Simulation summary

Crystal; Symmetry; System; Theory; Remark; Result
C12H16NiO2S8; #2; -; OFR2; doubtful; hole effective mass mh* harmonically averaged over directions 1.776 m₀
Pd2LaIn; #166; -; PET-MAD-S 1.6 (machine-learned potential); -; min. optical phonon freq. at Γ (imag. as negative) 67.05 cm⁻¹
Sn3Cd2ZnO6; #99; P = 6 GPa; rev-vdW-DF2; -; relative volume variation -13.98 %
tungsten sulfoselenide (WSeS); #12; C2/m chemical order, 55% hetero-pairs; r2SCAN+D3(BJ); -; E − E(C2/m order, 65% unlike pairs) 1.487 meV per atom